compound & space group & case & method & remark & result \\
\hline
zinc-blende GaAs & F-43m & Zr on Ga's site, neutral, 1 unpaired electron, 1e20 defects/cm³ & HSE06 (partly with r2SCAN force constants) + T-matrix and Boltzmann transport & the same calculation in r2SCAN missed its lab check; leaves out scattering by the defect's spin or reorientation; from a small supercell, whose images affect the defect strongly & phonon thermal conductivity at 300 K with the defect's mass mismatch but unchanged force constants 44.0 W/m-K; lattice thermal conductivity κ$_{L}$ at 300 K including only the force-constant perturbation of the defect 20.7 W/m-K \\
Rh(111) with no preadsorbed species & - & band of the symmetric Rh-Al stretch of Al bonded to two C and three Rh (mixed with the motion of the slab's own bonds; one mode per cell) at the reacting site after the step AlMe3 → AlMe2* + Me*, in-plane cell area of 1.0 nm² & GGA-PBEsol & the product may have lower forms & average interatomic distance in the bonds that stretch 2.444 Å \\
pyridine adsorbed on fluorinated bixbyite Y2O3(111), with 9.3 F per nm² & - & coverage 0.52 × 10¹⁴ cm⁻², molecular state & r2SCAN+rVV10 & one of several forms of this termination & Q$_{Bader}$(adsorbate), net 0.05 e; adsorption-induced change in vacuum level, ΔE$_{vac}$ -0.68 eV \\
HCOOH* → HCO* + OH* on PF$_{3}$-precovered Mo(110) (3.6 PF$_{3}$/nm²) & - & in-plane cell area 1.12 nm² & r2SCAN+rVV10//rev-vdW-DF2 & not checked against measurements & Δ$_{r}$E for separately adsorbed species -1.55 eV \\
a-In–Ga–Zn–O with cation ratio In:Ga:Zn = 2:3:1 & - & O atom (neighbours Ga at 1.85 Å (which has 4 O), Ga at 1.91 Å (4 O), In at 2.29 Å (5 O); 1.82 Å from the defect) at an O vacancy (charge +2; the missing O was bonded to 1 In, 2 Ga and 1 Zn; nearest metals Ga at 1.9 Å, Ga at 2.2 Å, Zn at 2.3 Å, In at 2.7 Å and Ga at 3.0 Å), spectral broadening 1 eV, measured ZnO peak used as the energy calibration standard & LAK with a full core hole on r2SCAN geometries & not checked against measurements; a learned potential made the glass & O K-edge XAS peak cross-section (1st of 4 peaks) 1.03 Mb; σ$_{peak}$ (O K-edge, 2nd of 4 peaks) 0.80 Mb; O K-edge XANES intensity at the top of peak 3 of 4 (as a cross section) 0.56 Mb; O K-edge XAS peak cross-section (peak 4 of 4) 0.41 Mb \\
bixbyite In$_{2}$O$_{3}$ & #206 & vacancy on the In sublattice complexed with a Mo-for-In substitution, on In bonded to 6 O at 2.19 Å on average and In bonded to 6 O at 2.19 Å on average, magnetization 1 μB per cell at charge +3 and 0 μB per cell at charge +2 & r²SCAN & one charge is never the lowest (negative U) & mass-weighted displacement ΔQ between charge states +3 and +2 3.39 amu^½ Å; peak atomic displacement for the +3/+2 charge-state pair 0.13 Å \\
rutile (O$_{2}$Ti) & - & Ru-for-Ti substitution, charge +2, spin 1, about C2 symmetry, nucleus: O with 1 Ru at 1.84 Å and 2 Ti at 2.12 to 2.13 Å, 1.84 Å from the atom with the most spin, mean of 2 alike & r2SCAN on HSE06 geometries & in a test radical the isotropic part was over 25% off the all-electron value & ¹⁷O hyperfine coupling (A$_{xx}$ + A$_{yy}$ + A$_{zz}$)/3 -3.68 MHz; ¹⁷O anisotropic hfi parameter (A∥ − a)/2 -9.84 MHz \\
WO$_{2}$Cl$_{2}$ + CH$_{3}$SH → WO$_{2}$(CH$_{3}$S)Cl + HCl (gas-phase protonolysis) & - & - & ωB97M-V//ωB97X-D3(BJ) & - & κ$_{Eckart}$ (highest TS, 100 °C) 1.1; κ$_{Eckart}$ (highest TS, 200 °C) 1; κ$_{Eckart}$ (highest TS, 300 °C) 1; κ$_{Eckart}$ (highest TS, 400 °C) 1 \\
bare Si(111), with adatoms and rest atoms (2×2) & - & Al atom (in C2H6Al; bonded to 2 C, and to 2 Si of the surface) of reacted AlMe3 (split into C2H6Al (on Si) and CH3 (on Si)), coverage 0.65 per nm² & PBEsol ΔSCF on r2SCAN+rVV10 geometries & not checked against measurements; the real surface's full reconstruction is left out; other products may be lower & XPS chemical shift of Al 2p3/2 with respect to Al bound to 3 C in gaseous trimethylaluminium -2.41 eV \\
MgO & - & Ti-for-Mg substitution, charge 0, spin 1, about C2h symmetry, nucleus: O with 5 Mg at 2.07 to 2.12 Å and 1 Ti at 2.14 Å, 2.14 Å from the atom with the most spin, mean of 4 alike & HSE & - & ¹⁷O hyperfine coupling (A$_{xx}$ + A$_{yy}$ + A$_{zz}$)/3 1.16 MHz; ¹⁷O anisotropic hfi parameter (A∥ − a)/2 -1.84 MHz; C$_{Q}$(¹⁷O) 0.49 MHz; electric field gradient asymmetry parameter 0.87; integrated spin magnetization in the atom's Voronoi volume 0.034 electrons; p-orbital spin population in the atom's PAW sphere 0.005 electrons \\
Si$_{2}$W & #139 & solute Pd atoms, chemical-potential range limited by precipitation of the pure elements or by vacancies forming spontaneously, without other compounds as competing phases & r²SCAN & not checked against measurements; may not be converged with the cell's size; this route is in doubt & equilibrium E$_{a}$ for interstitial diffusion from the ground-state site, W-rich 6.29 eV; equilibrium E$_{a}$ for interstitial diffusion from the ground-state site, Si-rich 6.61 eV \\
amorphous Ru35Mo65 & - & melt-quenched, atoms at rest & r2SCAN + Kubo-Greenwood on PBEsol geometries & this method missed its lab check on glasses; not fully relaxed; a learned potential made the glass & residual electrical resistivity ρ$_{res}$ 104 uOhm cm \\